Calculated properties

According to DFT (r2SCAN), C in place of O with additional H near the interface of amorphous SiO2 atop amorphous InGaZnO4 in model 2 (at a depth of 6.6 Å in amorphous InGaZnO4 from interface 1) (remark: one site in one model; one charge is only metastable; the defect moves or rebonds away from this site; a nearby site is lower; a lower state of another sort isn't counted; includes a wider rearrangement of the stack; an unsure charge correction; its depth differs with its charge; the same calculation in HSE06 missed its lab check) has a transition level above valence band of amorphous InGaZnO4 (+4/+3) of 5.12 eV.